First-principles data

PBEsol predicts that tetragonal Tl2HgGeTe4 (100) [I-42m] (8.3 Å slab) has an electron affinity of 4.36 eV.

vdW-DF-C09 predicts that a two-dimensional structure of monoclinic Sn2TeSe6 [C2/m] (1L) has an electron affinity of 5.15 eV.

HLE16 gives trigonal Ba2H3I (11-20) [P-3m1] (8.9 Å slab) an electron affinity of 1.44 eV.

PBEsol predicts that monoclinic potassium ditungstate (010) [P21/c] (20.6 Å slab) has an electron affinity of 3.44 eV.

PBEsol gives rhombohedral InGa2BAs4 (11-20) [R3m] (3.9 Å slab) an electron affinity of 3.77 eV.

PBEsol gives hexagonal beryllium oxide (0001) [P63/m] (4.1 Å slab) an electron affinity of 1.80 eV. Experimentally, BeO (P63mc) has an electron affinity of 1.5 eV.

r²SCAN predicts that the (010) surface of Cs4IrO4 [C2/m] (13.3 Å film) has an electron affinity of 2.23 eV.

LDA predicts that the (100) surface of Na4InBr5 [I4/m] (9.6 Å film) has an electron affinity of 2.42 eV.

PBEsol predicts that the (11-20) surface of Pb4SSe2Te [R3m] (10.8 Å film) has an electron affinity of 4.01 eV.

r²SCAN predicts that hexagonal Sr2CoCuP2 (11-20) [P-6m2] (5.9 Å slab) has an electron affinity of 3.20 eV.

r²SCAN predicts that the (11-20) surface of CsRbHCl [R3m] (4.5 Å film) has an electron affinity of 0.40 eV.

vdW-DF2 gives orthorhombic CaPtAs (110) [Pmc21] (3.9 Å slab) an electron affinity of 2.18 eV.